Simulation summary

crystal & symmetry & functional & conduction-band effective mass [m_0] \\
\hline
CsZnGaF6 & P312 & HSE06 & 0.54 \\